* Ba4Tl3InBiAs3 (space group Cm, No. 8): hybrid DFT (HSE06) (remark: doubtful: it includes the strain energy of another functional's geometry) formation energy referenced to the Cm phases of Ba4Tl3InAs4 and Ba4Tl3InBi4 10.80 meV/atom
* CdZnO2 (space group P-4m2, No. 115), in the unit cell of MgZnO2: PBEsol0+SOC calculated band gap 2.2 eV